Crystal  System  Method  net atoms-in-molecules (AIM) charge of the adsorbate [e]  ΔWF on adsorption [eV]  Upper end of the adsorbate's harmonic vibrational spectrum [cm^-1]
HCHO on Ru(0001) precovered with C6H10 (2,3-dimethylbutadiene) at 1.3 per nm²  1.59 nm² cell, dmbd: 2,3-dimethylbutadiene  rev-vdW-DF2  -0.67  -0.01  2949